DFT results

Within r²SCAN+rVV10, Ba2CeThS6 in P21/c is found to have a formation energy of -2.31 eV/atom. CsHgNbCl6 in P312 was studied in r²SCAN+rVV10, where its formation energy equals -1.53 eV/atom. Sr3SbN in No. 194 was studied in r²SCAN+rVV10, where its formation energy equals -1.14 eV/atom. Ti4Mn3Ga in No. 123 was studied in r2SCAN, where its formation energy equals -0.25 eV/atom.